Computed values

crystal; space group; theory; remark; result
C3H3MnNaO6; P213; r²SCAN+U+rVV10; -; magnetic moment 0.00 μ_B/atom
Cr2(PO4)Br; P21/c; r²SCAN+U; -; "modulus of rigidity 36.8 GPa; Young's modulus E 93.8 GPa; Poisson ratio 0.27; density 3.99 g/cc; inverse volume compressibility 65.2 GPa; elastic anisotropy (universal index) 1.8"
Sc2 Y6 Zn1; P42/mnm; DFT (r2SCAN); -; "magnitude of the Zn quadrupole coupling constant 0.296 MHz; highest zero-field quadrupole resonance frequency of the Zn nuclei 0.084 MHz"
YIr2Ge2; I4/mmm; DFT (r2SCAN); -; "mean atoms-in-molecules (AIM) basin volume for Y 15.2 Å3; mean atoms-in-molecules (AIM) basin volume for Ir 20.7 Å3; mean atoms-in-molecules (AIM) basin volume for Ge 15.5 Å3"
Ba2 La1 O6 Te1; I4/m; DFT (r2SCAN); -; "imaginary part of the interband dielectric function at 0.5 eV 0.00; imaginary part of the interband dielectric function at 0.75 eV 0.00; imaginary part of the interband dielectric function at 1 eV 0.00; imaginary part of the interband dielectric function at 1.25 eV 0.00; imaginary part of the interband dielectric function at 1.5 eV 0.00; imaginary part of the interband dielectric function at 2 eV 0.00"
Fe1 Mn1 Pd4; Cmmm; DFT (r2SCAN); -; "plasma energy 3.59 eV; root-mean-square Fermi velocity 4.00 ×10⁵ m/s; λ × ρ0 17.5 ×10⁻¹⁶ Ω m²; minimum plasma frequency 1.73 eV; largest principal value of ωp 4.25 eV; resistivity scaling figure of merit ρλ for the best axis 12.3 ×10⁻¹⁶ Ω m²"
O5 Sc2 Se2 Ti2; I4/mmm; r²SCAN shifted to the HSE06 gap; -; "ordinary refractive index at 589 nm 2.91; refractive index along the c axis at 589 nm 2.84"
Ca1 O3 Zr1; Pnma; DFT (r2SCAN); -; band gap Eg neglecting spin-orbit coupling (r2SCAN) 4.14 eV
Ba6Au3Ga; P21/m; DFT (r2SCAN); -; volume 42.1 Å³ per atom
Ga1 N2 Zn1 Zr4; P-6m2; DFT (r2SCAN); -; "unscreened Drude plasma energy 2.86 eV; smallest principal Drude plasma energy ħω_p 2.36 eV; lowest-energy plasmon 15.34 eV; solar absorptance of an opaque sample 43 %; luminous transmittance T_lum for a 10 nm thin film 24 %; width of the hyperbolic region 0.00 eV"
B10 Co1 Sr2; Pbam; DFT (r2SCAN); -; "number of electrons in occupied 3d states per Co atom 7.6; DOS-weighted average of E − EF over occupied Co 3d states -2.77 eV; number of electrons in occupied 2p states per B atom 2.6; DOS-weighted average of E − EF over occupied B 2p states -4.22 eV"
Ag2 Cl9 Pb1 Rb3; P-3m1; r²SCAN+rVV10; -; "electric field gradient (EFG) Vzz at silver nuclei -0.06 ×10²¹ V/m²; EFG asymmetry (Ag) 0.00; electric field gradient (EFG) Vzz at lead nuclei -0.53 ×10²¹ V/m²; EFG asymmetry (Pb) 0.00"
Hf1 Ir2 Ti1 Y1; I-4m2; DFT (r2SCAN); -; "reflectance dip wavelength 470 nm; reflectance at the local minimum of the reflection spectrum 40 %"
B4 Er1 Rh1; Pbam; DFT (r2SCAN); -; "modulus of rigidity 160 GPa; Young's modulus E 388 GPa; Poisson ratio 0.21; density 8.67 g/cc; inverse volume compressibility 226 GPa; elastic anisotropy (universal index) 0.23"
TaNb2Rh; Ama2; DFT (r2SCAN); -; "DOS(EF) (with SOC) 0.49 per eV per atom; atomisation energy per atom including spin-orbit effects 6.70 eV/atom"
Ca2FeSn2; C2/m; DFT (r2SCAN); -; bulk resistivity times mean free path along the axis where the product is largest 169 ×10⁻¹⁶ Ω m²
Bi3 Sr2; Immm; r²SCAN+rVV10; -; "imaginary part of the interband dielectric function at 3 eV 13; imaginary part of the interband dielectric function at 5 eV 6.9"
C20H20Cl4I2N4; P-1; r²SCAN+rVV10; -; "shortest C–H bond length 1.08 angstrom; shortest C–N bond length 1.34 angstrom; C–C nearest-neighbor distance 1.38 angstrom; shortest C–Cl bond length 1.73 angstrom; shortest C–I bond length 2.15 angstrom"
Ir9 La1 Sc2; R-3m; DFT (r2SCAN); -; "unscreened Drude plasma energy 3.20 eV; smallest principal Drude plasma energy ħω_p 3.12 eV; localised surface plasmon Q factor (−ε1/ε2) for 633 nm light 0.23; solar absorptance of an opaque sample 33 %; luminous transmittance T_lum for a 10 nm thin film 13 %; width of the hyperbolic region 0.00 eV"
Ca1 La2 Sb4 Y1; P2/m; r²SCAN+rVV10; -; ΔEf -1.32 eV/atom
C14H32Br6P2Se; P-1; r²SCAN+rVV10; -; "shortest C–H bond length 1.09 angstrom; shortest C–P bond length 1.80 angstrom; shortest P–Br bond length 2.16 angstrom; shortest Se–Br bond length 2.60 angstrom"
Ba1 Cu2 Zn2; C2/c; DFT (r2SCAN); -; stiffness coefficient c46 7.7 GPa
Mn1 O8 S2 Sr1; R-3; r²SCAN + SOC; -; "magnetocrystalline anisotropy constant -0.056 MJ/m³; MAE -0.051 meV per magnetic atom; spin-only magnetisation 0.40 T"
Ba3 O9 Sn2 Y1; P-3m1; DFT (r2SCAN); metallic, and in good metals electrons carry most of the heat; "bulk modulus divided by modulus of rigidity 1.84; P-wave velocity VP 6.05 km s⁻¹; transverse sound velocity 3.39 km s⁻¹; Debye velocity 3.78 km s⁻¹; Debye temperature (ΘD) 455 K; lower limit of lattice thermal conductivity 1.2 W/(m K)"